A (010) slab of Mg₅Rh₆Sn in Cmmm, #65 (19.7 Å thin film) was studied in rMS-RPBEl (remark: doubtful: it includes the strain energy of another functional's geometry), where its γ_surf equals 1.69 J m⁻².
A (100) slab of Rh₂AgGa₂ in P4/mbm, #127 (14.2 Å thin film) was studied in HSEsol (remark: doubtful: it includes the strain energy of another functional's geometry), where its γ_surf equals 1.93 J m⁻².
Within SevenNet-0 (machine-learned potential), a (001) slab of Y₂Hf₂N₃ in C2/m, #12 (5.5 Å thin film) is found to have a γ_surf of 0.99 J m⁻².
Within PBEsol, a (110) slab of polar orthorhombic HfO₂ in Pca2₁, #29 (7.2 Å thin film) is found to have a γ_surf of 1.58 J m⁻².
Within PBEsol+D3(BJ), a (010) slab of BaZnO₂ in Pna2₁, #33 (11.0 Å thin film) (remark: doubtful: it includes the strain energy of another functional's geometry) is found to have a γ_surf of 0.98 J m⁻².
A (100) slab of Ti₅In₂Sn in I4/mmm, #139 (10.3 Å thin film) was studied in PBEsol, where its γ_surf equals 1.59 J m⁻².
Within r²SCAN+rVV10, a (010) slab of Sr₂FeTaO₆ in P2₁/c, #14 (11.2 Å thin film) (remark: not the ground state; doubtful: it includes the strain energy of another functional's geometry) is found to have a γ_surf of 1.52 J m⁻².
A (11-20) slab of CuBiS₂ in R-3m, #166 (10.4 Å thin film) was studied in SOGGA (remark: doubtful: it includes the strain energy of another functional's geometry), where its γ_surf equals 0.36 J m⁻².
Within SevenNet-0 (machine-learned potential), a (110) slab of Hf₃Ru₂Ni in P4/mmm, #123 (4.5 Å thin film) is found to have a γ_surf of 1.52 J m⁻².
A (001) slab of Ta₂NbW₃Mo₆ in Immm, #71 (6.7 Å thin film) was studied in r²SCAN, where its γ_surf equals 3.27 J m⁻².
A (100) slab of Cr₂CoC in Pnma, #62 (7.7 Å thin film) was studied in LDA (remark: doubtful: it includes the strain energy of another functional's geometry), where its γ_surf equals 3.98 J m⁻².
A (100) slab of Ag₃AsS₄ in I-42m, #121 (5.6 Å thin film) was studied in HSE06, where its γ_surf equals 0.27 J m⁻².